r2SCAN on HSE06 geometries run on bixbyite In2O3, N substituting for O (NO), charge +3, spin 1, about C1 symmetry, nucleus: In with 5 O at 2.06 to 2.37 Å and 1 N at 2.32 Å, 2.32 Å from the atom with the most spin (remark: the isotropic part lacks core polarization) finished: A_iso(¹¹⁵In) = -35.2 MHz, ¹¹⁵In dipolar hyperfine coupling T (A∥ = A_iso + 2T) = 5.14 MHz
PBEsol on HSE06 geometries run on InGaZnO4 (P2/m), N on O's site next to a vacancy of In, Ga and Zn ordered in rows, charge 0, spin 1, on the In site with 6 O at a mean 2.19 Å and the O site with 1 Ga and 3 In at a mean 2.15 Å, about C1 symmetry, nucleus: In with 5 O at 2.10 to 2.24 Å and 1 N at 2.36 Å, 2.36 Å from the atom with the most spin (remark: the isotropic part lacks core polarization) finished: A_iso(¹¹⁵In) = 219 MHz, ¹¹⁵In dipolar hyperfine coupling T (A∥ = A_iso + 2T) = 14.2 MHz
hybrid DFT (HSE06) run on diamond cubic Si (Fd-3m), pair made of In at a substitutional site and Sn at a substitutional site (InSi–SnSi), charge 0, spin 1/2, about C3v symmetry, nucleus: In with 3 Si at 2.51 Å and 1 Sn at 2.80 Å, part of the defect, 2.8 Å from the atom with the most spin (remark: the isotropic part lacks core polarization) finished: A_iso(¹¹⁵In) = -65.6 MHz, ¹¹⁵In dipolar hyperfine coupling T (A∥ = A_iso + 2T) = 82.1 MHz